| Formula | Symmetry | Functional | Average hole effective mass [m_0] | experiment |
|---|---|---|---|---|
| As₂S₃ | Pmn2₁ | r²SCAN+rVV10, without spin-orbit coupling, averaged at 300 K, over all directions | 1.45 | - |
| BeSiB₂N₄ | Pmn2₁ | r²SCAN, averaged at 300 K, over all directions | 1.00 | - |
| Li₂HgCl₄ | Imma | r²SCAN+rVV10, averaged at 300 K | 1.55 | - |
| Ba2SiTe2S2 | P21/m | r²SCAN+rVV10, without spin-orbit coupling, averaged at 300 K, over all directions | 0.71 | - |
| SrMgSbCl | R3̄m | r²SCAN+rVV10, without spin-orbit coupling, averaged at 300 K, over all directions | 1.02 | - |
| α-Al₂O₃ | R3̄c | r²SCAN, averaged at 300 K, over all directions | 3.43 | - |
| Cu₂ZnSiSeS₃ | Cm | r²SCAN, averaged at 300 K, over all directions | 0.96 | - |
| Ga₂S₃ | Cmc2₁ | r²SCAN+rVV10, without spin-orbit coupling, averaged at 300 K, over all directions | 1.80 | - |
| quartz (SiO₂) | P3₂21 | r²SCAN, averaged at 300 K, over all directions | 4.84 | - |
| BN | P6₃mc | r²SCAN+rVV10, without spin-orbit coupling, averaged at 300 K, over all directions | 0.96 | - |
| HfGe₂O₆ | C2/c | r²SCAN+rVV10, averaged at 300 K | 3.34 | - |
| AsS₃ | P321 | r²SCAN+rVV10, without spin-orbit coupling, averaged at 300 K, over all directions | 1.10 | - |
| ScSbO₄ | P2/c | r²SCAN+rVV10, averaged at 300 K | 1.83 | - |
| TlGa₃(BO₃)₄ | R3̄c | r²SCAN+rVV10, averaged at 300 K | 3.07 | - |
| Zn2SnSiP4 | I-4 | r²SCAN, without spin-orbit coupling, averaged at 300 K, over all directions | 0.46 | - |
| GaS₂ | P1̄ | r²SCAN+rVV10, without spin-orbit coupling, averaged at 300 K, over all directions | 2.85 | - |
| Ga₂AlGe₃As₃O₁₈ | P4₂nm | r²SCAN+rVV10, averaged at 300 K | 1.52 | - |
| SiC | Pnnm | r²SCAN, averaged at 300 K, over all directions | 1.19 | SiC (6H, P63mc): hole mass 1 m_e (p-type, Hall measurements) |
| K₂Ba₃Hf₂O₅ClF₅ | P4/nmm | r²SCAN+rVV10, without spin-orbit coupling, averaged at 300 K, over all directions | 1.74 | - |
| Sr₂Mn₂OF₆ | Fd3̄m | r²SCAN+rVV10, without spin-orbit coupling, averaged at 300 K, over all directions | 4.30 | - |
| Ga₂Ge₂O₇ | P2₁/c | r²SCAN, without spin-orbit coupling, averaged at 300 K, over all directions | 3.35 | - |
| SrPr₂Lu₂O₇ | P2₁ | r²SCAN, without spin-orbit coupling, averaged at 300 K, over all directions | 2.14 | - |
| MgTi₂O₂(AsO₄)₂ | P2₁/c | r²SCAN+rVV10, averaged at 300 K | 4.06 | - |
| Ruddlesden–Popper SrPr₂Al₂O₇ | - | r²SCAN+rVV10, without spin-orbit coupling, averaged at 300 K, over all directions | 1.43 | - |